Crystal, Space group, Theory, Remark, Result
K2Pt(CN)6, P-31m, r2SCAN meta-GGA, -, ε(0) 3.3
Cu₂ZnSnTeSe₃, Cm, r²SCAN + spin-orbit coupling, "The undoped crystal's own electrons and holes change the coefficient by 10 μV/K or more up to 10¹⁹ per cm³ at 300 K, up to 10²⁰ at 600 K and up to 10²⁰ at 900 K, and the second set's often at heavier doping and lower temperature too. Those values, of which some even have their sign reversed, hang on the overlap, and on giving electrons and holes the same relaxation time. r2SCAN can close a real gap. HSE06 gives these bands a gap of 0.48 eV", intrinsic σ/τ at 300 K 1.0 ×10¹⁸ per Ω m s; intrinsic σ/τ at 600 K 3.0 ×10¹⁸ per Ω m s; intrinsic σ/τ at 900 K 5.9 ×10¹⁸ per Ω m s